Calculated properties

- rhombohedral InVI<sub>3</sub> (No. 148): r2SCAN+rVV10 density 4.94 g/cm³, cohesive energy 3.02 eV/atom
- orthorhombic GeBrCl (No. 36): rev-vdW-DF2 density 3.66 g/cm³